We ran HSE06 ΔSCF on r2SCAN geometries on a pair made of an interstitial F atom and Sn at the Ga position in InGaZnO4 (IGZO) [No. 10] (Ga and Zn ordered in rows, charge 0, atom: O with 1 Ga at 1.91 Å, 2 Zn at 2.04 to 2.05 Å and 1 Sn at 2.14 Å, 2.1 Å from the defect) (remark: such values missed their lab check) and found that its O 1s core-level shift relative to the same site in the perfect crystal is 0.43 eV and its O 1s core-level binding energy shift relative to the average over O sites in the perfect crystal is 0.49 eV.